DFT results

Task: estimate the HSE06 (relaxed in HSE06) result for interstitial F in amorphous In-Ga oxide (In:Ga = 1:5) (at a site where it rests at charge -1 as a fluoride ion, with F bonded to Ga at 1.98 Å, In at 2.23 Å, Fermi level at the conduction band minimum, against ½F2) (remark: a learned potential made the glass; not checked against measurements; one site in one model).
Answer: formation energy (charge -1) -3.06 eV

Q: What does HSE06 give for gallium incorporated on the aluminum sublattice (GaAl) in α-Al2O3 (R-3c, no. 167) (charge +1, spin 1/2, about C1 symmetry, nucleus: Al with 6 O at 1.83 to 2.03 Å, 2.03 Å from the atom with the most spin) (remark: the isotropic part lacks core polarization)?
A: The principal ²⁷Al hyperfine value (smallest in size) is -6.47 MHz, the principal ²⁷Al hyperfine value (middle in size) is -8.43 MHz and the principal ²⁷Al hyperfine value (largest in size) is -8.84 MHz.

Task: estimate the r²SCAN-D4//ωB97X-D3(BJ) result for the reactant complex of the gas-phase insertion RhCl(CO)2 + SiF2 → Rh(SiClF2)(CO)2 (singlet) (remark: not checked against measurements).
Answer: enthalpy at 298 K relative to the separated reactants -164.7 kJ/mol

Q: What does r²SCAN with a full core hole give for an O atom (neighbours In at 2.12 Å (which has 6 O), In at 2.19 Å (5 O), In at 2.20 Å (6 O), In at 2.25 Å (6 O)) in amorphous In-Ga-Zn oxide (In:Ga:Zn = 3:1:1) (defect-free, quenched sample 3, 1 eV broadening, energy scale calibrated to ZnO's measured peak) (remark: not checked against measurements; a learned potential made the glass)?
A: The peak cross-section of the O K-edge absorption (1st of 2 peaks) is 1.23 Mb and the peak cross-section of the O K-edge absorption (2nd of 2 peaks) is 0.88 Mb.

Task: estimate the r²SCAN-D4//PBE0-D3(BJ) result for the gas-phase reaction ScF3 → ScF2 + F (remark: not checked against measurements).
Answer: bond dissociation enthalpy at 298 K 655.9 kJ/mol

Q: What does HISS give for oxygen vacancy in amorphous mixed Ga–Zn oxide, metal ratio Ga:Zn = 1:5 (150-atom model no. 7, EF = E_CBM, chemical potential from ½O2) (remark: a learned potential made the glass; not checked against measurements; corrected for the glass's own relaxation)?
A: The formation energy at the most stable site (charge +2) is 3.24 eV.

Q: What does r²SCAN on HSE06 geometries give for Na on Ga's site in beta-Ga2O3 (C2/m) (charge -1, spin 1/2, on the Ga site with 6 O at a mean 2.00 Å, about C1 symmetry, nucleus: Ga with 4 O at 1.83 to 1.85 Å, 3.16 Å from the atom with the most spin)?
A: The quadrupole coupling eQVzz/h of ⁶⁹Ga is 12.6 MHz and the net spin on the atom (in its Voronoi cell) is -0.002 electrons.

Q: What does HSE06 (relaxed in HSE06) give for amorphous indium zinc oxide (1:2 In:Zn) with one O replaced by N (O site originally coordinated by four Zn atoms at 1.88, 1.92, 1.94 and 2.12 Å) (remark: a learned potential made the glass; not checked against measurements, and a related check on crystals missed; the RPA puts such levels lower in energy; one site in one model)?
A: The transition level below conduction band (+1/-1) is 0.42 eV.

Q: What does r2SCAN give for an O atom (bonded to 3 Ga; 2.56 Å from the defect) at interstitial H (charge +1; as a hydroxyl; nearest metals Ga at 2.4 Å, Ga at 2.4 Å, Ga at 2.7 Å, Ga at 2.8 Å and Ga at 3.2 Å) in a-In–Ga–Zn–O with cation ratio In:Ga:Zn = 1:2:1 (remark: not checked against measurements; a learned potential made the glass; includes a lasting rearrangement of the glass; without the cell's charged background, about 0.2 eV higher per unit of positive charge; with the core hole its sign may differ)?
A: The initial-state O 1s binding-energy shift (relative to its element's mean in the defect-free film) is -0.18 eV and the initial-state O 1s binding-energy shift (relative to the same atom without the defect) is -0.05 eV.

Q: What does r²SCAN-D4/SMD//B3LYP-D4 give for the Si-O hydrolysis step in acidic wet etching of SiO2 (modeled by the Si(OH)2F-OSiH3 cluster) with aqueous H3O⁺ (extra explicit waters: 4, etchant: 1 M, mechanism: associative, path: alternative to the lowest found) (remark: this method missed its lab check; probably too high, as the hydronium must stay beside the bond)?
A: The Gibbs energy barrier at 25 °C (largest rise from the reactants or any minimum reached first) is 63.4 kJ/mol.

Task: estimate the rev-vdW-DF2 result for the Si-terminated PtSi(011) slab with Mg substituted at one Si site 5.1 Å below the surface (b < a < c setting) (remark: this method missed its lab check on pure metals).
Answer: substitution energy (Mg taken from solid Mg, Si returned to solid Si) -0.47 eV

Q: What does HISS give for the oxygen self-interstitial (O_i) in InGaZnO4 (P2/m, no. 10) (cation-ordered structure, total magnetic moment 1 μB for q = -1 and 0 μB for q = -2) (remark: one charge is never the lowest (negative U); this method missed its lab check)?
A: The transition level above valence band (-1/-2) is 2.78 eV and the transition level below conduction band (-1/-2) is 1.27 eV.